Computed values

Calculations on the reaction O-H* + Ru(dmbd)(CO)3 → O-Ru(CO)3(dmbd·H)* (Ru(dmbd)(CO)3 = tricarbonyl(2,3-dimethylbutadiene)ruthenium) at a full inhibitor layer of butylphosphonic acid (bound by BuPO3H2 + OH* → PC4H10O3* + H2O; 3.4 per nm²) on amorphous SiO2 with 4.1 OH/nm² (1.45 nm² surface unit cell, gas-phase pressure of 10 Pa) with transition-state theory on r2SCAN+rVV10 (remark: not checked against measurements; from a constrained structure, not a true saddle; one patch of a glass that a learned potential made; the final products' energy is unknown; the slab has a lower form; with estimated vibrations) yield a log10 of the site-normalized net reaction rate in s⁻¹ at 150 °C, with competing channels neglected of -55.8, a log10 of the site-normalized net reaction rate in s⁻¹ at 250 °C, with competing channels neglected of -45.3 and a log10 of the site-normalized net reaction rate in s⁻¹ at 350 °C, with competing channels neglected of -38.2.